hybrid DFT (HSE06) predicts that tetragonal Rb$_2$TiWN$_4$ (I-4, No. 82) ((001) plane strained biaxially by +2%) has an electron effective mass of 0.53 m₀.
GLLB-SC gives corundum-type In$_2$O$_3$ (R-3c, No. 167) (remark: doubtful: the differences between the cells may be largely numerical noise or rounding) an electron effective mass of 0.23 m₀. In experiments on In2O3 (cubic, Ia-3), the electron mass is 0.3 m_e.
vdW-DF gives alpha-HgS (shear strain of +4.5% between the [1-100] and [11-20] directions) an electron effective mass of 0.44 m₀. In experiments on unstrained HgS (β, F-43m), the electron mass is 0.028 m_e.
TASK gives monoclinic Rb$_2$LaBiS$_4$ (P2/m, No. 10) (under 1 GPa) an electron effective mass of 0.47 m₀.
DFT-PBEsol predicts that InGaZnO4 (R3m) (+1.5% biaxial strain in the (10-10) plane) has an electron effective mass of 0.18 m₀. When unstrained InGaZnO4 (amorphous) is measured, the electron mass is 0.34 m_e.
hybrid DFT (HSE06) predicts that hexagonal MoWN$_4$ (P-6m2, No. 187) has an electron effective mass of 0.52 m₀.
SCAN+rVV10 gives Pb4SnSeTe4 (I4/mmm) an electron effective mass of 0.20 m₀.
DFT (r2SCAN) gives monoclinic FeSbTe (P2$_1$/c, No. 14) (ε_[100] = +1.5%, uniaxial) (remark: doubtful) an electron effective mass of 2.74 m₀.
TASK predicts that C9H8ClNO3 (P-1) (at 6 GPa) has an electron effective mass of 2.73 m₀.
DFT-PBEsol gives triclinic SrSbVO$_5$ (P-1, No. 2) ((100) plane strained biaxially by -1%) (remark: doubtful) an electron effective mass of 2.35 m₀.
PBEsol+D3(BJ) predicts that triclinic C$_{10}$H$_8$N$_2$O$_2$Se (P-1, No. 2) (remark: doubtful) has an electron effective mass of 4.36 m₀.
DFT (r2SCAN) predicts that rhombohedral ZrGeO$_4$ (R-3m, No. 166) has an electron effective mass of 1.01 m₀.